DFT results

With PBE+D3(BJ), we obtain for TaSnS4 in P-3m1, no. 164 a volume of 20.5 Å³ per atom.
With PBE, we obtain for Fe4N in Pm-3m, no. 221 (-0.5% uniaxial strain along [001]) a net moment of 2.03 μB per atom. As measured, unstrained Fe4N (Pm-3m) has a saturation moment per atom of 1.78 μB (0 K, absolute saturation).
Calculations on CdZn4S5 in P3m1, no. 156 (+2% biaxial strain in the (0001) plane) with r2SCAN yield a strain normal to the (0001) plane of -1.210 %.
With AM05, we obtain for PbSc2ZrO6 in I-42m (remark: doubtful: it includes the strain energy of another functional's geometry) an energy of formation of -2.76 eV per atom.